DFT (r2SCAN) gives Ca at the Σ9 (114)[1-10] symmetric tilt grain boundary in bcc Mo (one solute atom per 0.84 nm²) (remark: only its sign was checked against measurements) a free-surface minus interface segregation energy per solute atom (Rice-Wang, negative = embrittling), with the most stable site on either fracture surface of -1.94 eV and a change in the Griffith work of interfacial separation due to the solute (most stable site on either fracture surface) of -0.37 J/m^2. DFT (r2SCAN) gives a Zn atom (bonded to 4 O; 3.76 Å from the defect) at an O vacancy (charge 0; the missing O was bonded to 4 Zn; nearest metals Zn at 1.6 Å, Zn at 1.9 Å, Zn at 1.9 Å, Zn at 3.0 Å and In at 3.6 Å) in amorphous multicomponent oxide with In, Ga and Zn cations in a mole ratio of 1:1:4 (remark: such values missed their lab check; a learned potential made the glass) a ⁶⁷Zn quadrupole coupling constant (C_Q) of 37.7 MHz and an electric-field-gradient (EFG) asymmetry η of 0.60. hybrid DFT (HSE06) predicts that an O vacancy with 2 N in place of 2 O beside it near the interface of amorphous SiO2 on amorphous InGaZnO4 (1.6 Å into the amorphous SiO2 from interface 1) (remark: one site in one model) has an integrated spin density in charge state +4 of 0.00 μB. DFT (r2SCAN) predicts that V_O near the HfO2/Si(001) interface (1.1 Å into the amorphous HfO2 from interface 1, the upper (001) face of Si against HfO2, total charge +2, reaction: H in the O vacancy + H on a nearby anion → the vacancy + H2) (remark: one path at one site in one model; the H2 is bound to the site; not checked against measurements) has an E_TS − E_IS of 2.70 eV. RPBE at r2SCAN's lattice predicts that a Si_Zr-v_O pair in monoclinic zirconium oxide (charge state +2, on 4-fold and 3-fold coordinated O sites, C1 symmetry) has an average Si–O bond length over 4 bonds to the defect Si of 1.693 Å. rev-vdW-DF2 predicts that the band of the rock of CH3 bonded to N (mixed with the antisymmetric N-C stretch of CH3 bonded to N; the 3rd highest in wavenumber of 3 such; one mode per cell) at the reacting site after the step Hf(NMe2)4 → Hf(NMe2)3* + NMe2* on Ru(0001) with a (2×2) O adlayer at quarter-monolayer coverage in hcp hollows (cell covering 1.0 square nanometres) (remark: not checked against measurements; the product may have lower forms) has a surface-normal component of the infrared intensity per cell of 0.0 km/mol. DFT (LDA) predicts that Be-Ge co-doped h-BN-like GaN (8.33% Be, 8.33% Ge of cation sites), constrained to be planar (fully relaxed, single Ga40Be4Ge4N48 SQS) (remark: not checked against measurements) has a total energy difference with respect to the wurtzite phase of 448.2 meV per formula unit. r2SCAN molecular dynamics predicts that one impact of a neutral 50 eV Ar atom on clean Si(100)-p(2×2) with buckled dimers (normal incidence, b = 1.31 Å and 0.90 Å to Si atoms at 0.7 Å and 1.4 Å below the top respectively, T_s = 0 K) (remark: not checked against measurements; the slab is thin for this impact; one trajectory, not a mean) has a kinetic energy retained by the reflected argon of 1.96 eV, a fraction of incident energy retained by the reflected Ar of 3.9 %, an Ar reflection angle (from the surface normal) of 16 ° and an angle between the incoming and outgoing velocity vectors of the reflected argon of 164 °. DFT (r2SCAN) gives an O atom (neighbours Zn at 1.90 Å (which has 4 O), Zn at 1.94 Å (4 O), Zn at 2.06 Å (4 O), In at 2.28 Å (4 O); 3.19 Å from the defect) at an O vacancy with one H 4.7 Å away (charge 0; as H on metal; the missing O was bonded to 1 In and 2 Zn; the metals nearest to the vacant site are In at 1.6 Å, Zn at 2.2 Å, Zn at 2.4 Å, Zn at 3.1 Å and Ga at 3.4 Å) in amorphous multicomponent oxide with In, Ga and Zn cations in a mole ratio of 1:1:2 (remark: a learned potential made the glass; it may ionize in a larger cell; this form is never the stable one in HSE06) a site-projected s spin magnetisation (PAW sphere) of 0.007 electrons and an atomic p spin population (PAW sphere) of 0.078 electrons. RPBE predicts that a defect pair of a vanadium-for-Ti substitution and a missing Ti atom in delta-titanium mononitride (at the global minimum of its migration energy profile) (remark: a rival form or path lies close; not checked against measurements) has a defect relaxation volume of -4.6 Å^3. rev-vdW-DF2 predicts that Al(N(CH3)2) adsorbed on Al/Co-terminated CoAl(110) precovered with 14.3 Al per nm² (0.91 nm² of surface per periodic cell) has a net Bader charge of the adsorbate of -0.35 e, a ΔΦ_ads of -0.79 eV and a largest harmonic frequency of the adsorbed species of 2991 cm-1. r2SCAN+rVV10 on rev-vdW-DF2 geometries predicts that an ordered monolayer of the alkyne C14H26 (R-C≡CH → RCC* + ½ H2, R = dodecyl) on bare Ta(110) substrate (surface density 5.21 molecules per nm², 2 in each cell) (remark: this kind of calculation missed its lab check; such changes were mostly too negative) has a work function change upon coating of -1.05 eV. r2SCAN+rVV10//rev-vdW-DF2 predicts that IrO adsorbed on Ir(100) (remark: the same calculation in rev-vdW-DF2 missed its lab check) has a ΔE_f (vs. Ir(s), H2O(g), H2(g)) of 0.29 eV. DFT (r2SCAN) predicts that polar orthorhombic (Pca21) ZrO2 with Mg on 6.25% of the cation sites and Ta on 12.5% of the cation sites (stress-free, one quasi-random Zr26Ta4Mg2O64 cell, uniform polarization reversal with oxygen crossing the cation planes, through Pbcm) (remark: the same calculation in r2SCAN+rVV10 missed its lab check; real films switch at far lower fields) has an intrinsic coercive field for forward switching, from the steepest slope of the energy path of 15.0 MV/cm and an intrinsic coercive field from the maximum slope of the switching path, backward of 16.7 MV/cm. DFT-PBEsol gives Cu randomly substituted for Rh in metallic rhodium (Fm-3m, No. 225) (concentration of 12.0 per 100 host sites) a root-mean-square displacement of atoms from their ideal lattice positions of 0.02 Å and a maximum principal strain of any cell against the equal-volume ideal crystal, uncertainty up to 2 percentage points of 0.1 %. r2SCAN with HSE06 band edges gives a Ni_Ga center in luzonite Ga3AlAs4 (ordered alloy, at the chemical-potential limit that minimizes the defect formation energy, μ_Ni = -0.36 eV and μ_Ga = -0.67 eV referenced to the elements) (remark: not checked against measurements) a defect formation energy ΔH_D,q (q = 0, E_F = E_V) of 1.49 eV, a defect formation energy ΔH_D,q (q = -1, E_F = E_V) of 2.05 eV, a defect formation energy ΔH_D,q (q = -2, E_F = E_V) of 3.47 eV, a defect formation energy ΔH_D,q (q = -3, E_F = E_V) of 5.48 eV and a midgap formation energy of 1.22 eV.